DFT results

With r2SCAN meta-GGA, we obtain for the neutral Bi vacancy in Hf6GaBi2 intermetallic (P-62m) (calculated in a cell of 27 atoms) a density of states N(E) averaged over approximately EF ± 0.4 eV of 0.563 states/eV per atom. With DFT (PBEsol), we obtain for Sb replacing Si (site 1 of 2) in calcium lanthanum silver silicide (CaLaAg4Si4) (P4/mmm) (1 of 16 replaced) a density of states N(E) averaged over approximately EF ± 0.4 eV of 0.270 states/eV per atom. Calculations on W replacing Al in L21 AlCo2Ta (1 of 8 replaced) with DFT (PBEsol) yield a density of states N(E) averaged over approximately EF ± 0.4 eV of 0.609 states/eV per atom, an electron spin polarization in an energy window around EF of -6.04 %, a net magnetic moment of the simulation cell (spin only) of 18.35 μB and a largest single-site spin moment (m_max) of 1.197 μB. With r2SCAN meta-GGA, we obtain for AgCu4Al3 intermetallic (Pmma) a density of states N(E) averaged over approximately EF ± 0.4 eV of 0.224 states/eV per atom. Calculations on Ni2La2GeAs (P-6m2) with DFT-LDA yield a density of states N(E) averaged over approximately EF ± 0.4 eV of 0.737 states/eV per atom. With r2SCAN meta-GGA, we obtain for Mg replacing Zn (site 3 of 3) in Sr2Pd4Zn5 intermetallic (Fmmm) (1 of 15 replaced) a density of states N(E) averaged over approximately EF ± 0.4 eV of 0.341 states/eV per atom. With DFT (PBEsol), we obtain for Pd2PtAl (P4/mmm) a density of states N(E) averaged over approximately EF ± 0.4 eV of 0.716 states/eV per atom, a Voigt–Reuss–Hill shear modulus of 73.48 GPa, an aggregate Young's modulus Y (VRH) of 197.6 GPa, a Pt3Al–Pd3Al mixing energy (Pm-3m endmembers as reference) of -3.503 meV/atom, a polycrystalline Poisson's ratio ν (Hill average) of 0.344 and a polycrystalline longitudinal elastic wave velocity vl of 4.958 km s⁻¹. Calculations on RhSc2GeSi (C2/m) with r2SCAN meta-GGA yield a density of states N(E) averaged over approximately EF ± 0.4 eV of 0.527 states/eV per atom. Calculations on Co substituting for Fe in Ru4FeAl3 (P4/mmm) (1 in 4) with r2SCAN meta-GGA yield a density of states N(E) averaged over approximately EF ± 0.4 eV of 0.635 states/eV per atom, an electron spin polarization in an energy window around EF of -5.72 %, a net magnetic moment of the simulation cell (spin only) of 0.416 μB and a largest single-site spin moment (m_max) of 2.783 μB. Calculations on Ti4Ni3Ag5Al4 intermetallic (P-43m) with r²SCAN+rVV10 yield a density of states N(E) averaged over approximately EF ± 0.4 eV of 0.472 states/eV per atom and a TiAg2Al–TiNi2Al mixing energy (Fm-3m endmembers as reference) of 54.45 meV/atom. With HSE06 hybrid DFT, we obtain for Sn replacing Al (7-fold site) in SrCu2Al3 intermetallic (Cmcm) (1 of 12 replaced) a density of states N(E) averaged over approximately EF ± 0.4 eV of 0.177 states/eV per atom. Calculations on Ni6Sc4SiGe (P-3m1) with HSE06 hybrid DFT yield a density of states N(E) averaged over approximately EF ± 0.4 eV of 0.343 states/eV per atom.